Simulation summary

When LiI in P63/mmc is calculated with PBEsol+D3(BJ), the bulk modulus B is 28 GPa. When LiI (rock-salt, Fm-3m) is measured, the bulk modulus is 17.2 GPa.
We ran MS2 on Na2PS4Tl in I-42m and found that its average volume per atom is 24.8 A^3/atom.
We ran r²SCAN on AlNbO6Sr2 in C2/m (remark: doubtful: it includes the strain energy of another functional's geometry) and found that its ΔEf is -3.29 eV/atom.
We ran HISS on C3H6S in P21/c (remark: doubtful) and found that its directionally averaged hole effective mass (harmonic mean) is 3.844 m_e.